Calculated properties

crystal & symmetry & case & theory & remark & result \\
\hline
α-Al2O3 & R-3c & interstitial H next to interstitial H, charge +1, spin 1/2, about C1 symmetry, nucleus: O with 4 Al at 1.86 to 2.00 Å and 2 H at 1.99 to 2.12 Å, 2.12 Å from the atom with the most spin & r2SCAN on HSE06 geometries & this charge is never the stable one; in a test radical the isotropic part was over 25% off the all-electron value & ¹⁷O Fermi contact term -30.3 MHz; oxygen-17 anisotropic hyperfine constant b, defined by A∥ = a + 2b -9.76 MHz \\
InGaZnO₄ & No. 10 & O monovacancy neighboring a Ga monovacancy, Ga and Zn ordered in rows, charge 0, spin 1/2, on the O site with 2 Ga and 2 Zn at a mean 1.99 Å, about C1 symmetry, nucleus: O with 1 Ga at 1.88 Å and 1 Zn at 1.99 Å, with the most spin & DD-PBE0 on HSE06 geometries & - & ¹⁷O Fermi contact term -46.0 MHz; oxygen-17 anisotropic hyperfine constant b, defined by A∥ = a + 2b -124 MHz; ¹⁷O quadrupole coupling constant -13.5 MHz; Voronoi spin population of the atom 0.824 electrons \\
alpha-quartz SiO2 & P3221 & interstitial Pt, charge +1, spin 1/2, about C2 symmetry, nucleus: O with 2 Si at 1.61 to 1.63 Å, 2.67 Å from the atom with the most spin, mean of 2 alike & HSE06 & - & ¹⁷O Fermi contact term -21.7 MHz; oxygen-17 anisotropic hyperfine constant b, defined by A∥ = a + 2b -3.07 MHz; ¹⁷O quadrupole coupling constant -5.60 MHz; electric field gradient asymmetry parameter 0.32; Voronoi spin population of the atom 0.023 electrons; local s-channel spin population (PAW-sphere projection) 0.003 electrons \\
bixbyite In₂O₃ & No. 206 & substitutional Ni impurity at the In site, charge 0, spin 1/2, on the In site with 6 O at a mean 2.18 Å, about Ci symmetry, nucleus: O with 3 In at 2.11 to 2.17 Å and 1 Ni at 2.18 Å, 2.18 Å from the atom with the most spin, mean of 2 alike & HSE06 & - & ¹⁷O Fermi contact term -48.4 MHz; oxygen-17 anisotropic hyperfine constant b, defined by A∥ = a + 2b -12.5 MHz; ¹⁷O quadrupole coupling constant 1.28 MHz; electric field gradient asymmetry parameter 0.67; Voronoi spin population of the atom 0.073 electrons; local s-channel spin population (PAW-sphere projection) 0.006 electrons \\
m-HfO₂ & - & substitutional P impurity at the Hf site, charge 0, spin 1/2, about C1 symmetry, nucleus: O with 3 Hf at 2.08 to 2.14 Å, 2.8 Å from the atom with the most spin & r2SCAN on HSE06 geometries & this charge is never the stable one; in a test radical the isotropic part was over 25% off the all-electron value & ¹⁷O Fermi contact term -28.1 MHz; oxygen-17 anisotropic hyperfine constant b, defined by A∥ = a + 2b -7.03 MHz \\
rutile SnO₂ & - & substitutional Fe impurity at the Sn site, charge 0, spin 2, about D2h symmetry, nucleus: O with 3 Sn at 2.05 to 2.07 Å, 4.69 Å from the atom with the most spin, mean of 2 alike & r2SCAN on HSE06 geometries & in a test radical the isotropic part was over 25% off the all-electron value & ¹⁷O Fermi contact term -2.46 MHz; oxygen-17 anisotropic hyperfine constant b, defined by A∥ = a + 2b -0.40 MHz \\
tetragonal SrTiO₃ & No. 140 & H at an interstitial site neighboring a Sr monovacancy, charge 0, spin 1/2, about C1 symmetry, nucleus: O with 2 Ti at 2.06 to 2.09 Å and 2 Sr at 2.69 to 2.78 Å, with the most spin & PBEsol on HSE06 geometries & this charge is never the stable one; some of the distortion may be the host's own & ¹⁷O Fermi contact term -17.4 MHz; oxygen-17 anisotropic hyperfine constant b, defined by A∥ = a + 2b -69.2 MHz; ¹⁷O quadrupole coupling constant -6.99 MHz; Voronoi spin population of the atom 0.479 electrons \\
B4 ZnO & - & Zn monovacancy, charge 0, spin 1, about Cs symmetry, nucleus: O with 3 Zn at 1.89 to 1.90 Å, 3.51 Å from the atom with the most spin & r2SCAN on HSE06 geometries & in a test radical the isotropic part was over 25% off the all-electron value & ¹⁷O Fermi contact term -8.40 MHz; oxygen-17 anisotropic hyperfine constant b, defined by A∥ = a + 2b -8.54 MHz \\
HfZrO₄ & No. 7 & substitutional Al impurity at the Zr site, polar orthorhombic phase, Hf and Zr in alternate (001) planes, charge 0, spin 1/2, about C1 symmetry, nucleus: O with 1 Al at 1.99 Å, 1 Zr at 2.04 Å and 1 Hf at 2.15 Å, 2.45 Å from the atom with the most spin & PBEsol on HSE06 geometries & a lower, rearranged state exists & ¹⁷O Fermi contact term -16.9 MHz; oxygen-17 anisotropic hyperfine constant b, defined by A∥ = a + 2b -27.4 MHz; ¹⁷O quadrupole coupling constant -2.04 MHz; Voronoi spin population of the atom 0.175 electrons \\
monoclinic ZrO₂ & - & H at an interstitial site neighboring F at an interstitial site, charge +1, spin 1/2, about C1 symmetry, nucleus: O with 1 F at 2.14 Å, 3 Zr at 2.19 to 2.23 Å and 1 O at 2.25 Å, with the most spin & PBEsol on HSE06 geometries & - & ¹⁷O Fermi contact term -40.7 MHz; oxygen-17 anisotropic hyperfine constant b, defined by A∥ = a + 2b -94.0 MHz; ¹⁷O quadrupole coupling constant -8.86 MHz; Voronoi spin population of the atom 0.598 electrons \\
C-type Y₂O₃ & - & Y monovacancy, charge 0, spin 1/2, on the Y site with 6 O at a mean 2.28 Å, about C2 symmetry, nucleus: O with 4 Y at 2.29 to 2.31 Å, 2.87 Å from the atom with the most spin, mean of 2 alike & DD-PBE0 on HSE06 geometries & - & ¹⁷O Fermi contact term -3.26 MHz; oxygen-17 anisotropic hyperfine constant b, defined by A∥ = a + 2b -2.99 MHz; ¹⁷O quadrupole coupling constant 0.92 MHz; Voronoi spin population of the atom 0.016 electrons \\
HfSiO₄ & No. 141 & substitutional Al impurity at the Si site, charge +1, spin 1, about C2 symmetry, nucleus: O with 1 Si at 1.63 Å and 2 Hf at 2.11 to 2.32 Å, 2.75 Å from the atom with the most spin, mean of 2 alike & DD-PBE0 on HSE06 geometries & a lower, rearranged state exists & ¹⁷O Fermi contact term -2.75 MHz; oxygen-17 anisotropic hyperfine constant b, defined by A∥ = a + 2b -3.06 MHz; ¹⁷O quadrupole coupling constant 3.09 MHz; Voronoi spin population of the atom 0.033 electrons \\
Si2N2O & Cmc21 & Zn on Si's site, charge 0, spin 1, about C1 symmetry, nucleus: O with 2 Si at 1.61 to 1.63 Å, 2.66 Å from the atom with the most spin & r2SCAN on HSE06 geometries & in a test radical the isotropic part was over 25% off the all-electron value & ¹⁷O Fermi contact term -6.62 MHz; oxygen-17 anisotropic hyperfine constant b, defined by A∥ = a + 2b -2.39 MHz \\
rutile TiO₂ & - & H at an interstitial site neighboring H at an interstitial site, charge 0, spin 1, about C1 symmetry, nucleus: O with 3 Ti at 1.88 to 2.03 Å, 2.03 Å from the atom with the most spin & HSE06 & - & ¹⁷O Fermi contact term 3.08 MHz; oxygen-17 anisotropic hyperfine constant b, defined by A∥ = a + 2b -1.37 MHz; Voronoi spin population of the atom 0.015 electrons; local s-channel spin population (PAW-sphere projection) -0.001 electrons; p-orbital spin population in the atom's PAW sphere -0.008 electrons \\
rutile GeO2 & P42/mnm & N on O's site, charge +2, spin 1/2, about C1 symmetry, nucleus: O with 3 Ge at 1.86 to 1.90 Å, 2.49 Å from the atom with the most spin & DD-PBE0 on HSE06 geometries & this charge is never the stable one & ¹⁷O Fermi contact term -1.73 MHz; oxygen-17 anisotropic hyperfine constant b, defined by A∥ = a + 2b -2.46 MHz; ¹⁷O quadrupole coupling constant 7.82 MHz; Voronoi spin population of the atom 0.010 electrons \\
A-type La₂O₃ & - & O monovacancy, charge -2, spin 1, on the O site with 4 La at a mean 2.39 Å, about C3v symmetry, nucleus: O with 4 La at 2.35 to 2.48 Å, 7.78 Å from the atom with the most spin & PBEsol on HSE06 geometries & - & ¹⁷O Fermi contact term 2.05 MHz; oxygen-17 anisotropic hyperfine constant b, defined by A∥ = a + 2b 0.12 MHz; ¹⁷O quadrupole coupling constant -0.61 MHz; Voronoi spin population of the atom -0.001 electrons \\
MgO & No. 225 & substitutional P impurity at the O site, charge +2, spin 1/2, about C2 symmetry, nucleus: O with 6 Mg at 2.08 to 2.14 Å, 3.22 Å from the atom with the most spin, mean of 2 alike & r2SCAN on HSE06 geometries & this charge is never the stable one; in a test radical the isotropic part was over 25% off the all-electron value & ¹⁷O Fermi contact term -6.78 MHz; oxygen-17 anisotropic hyperfine constant b, defined by A∥ = a + 2b -3.52 MHz \\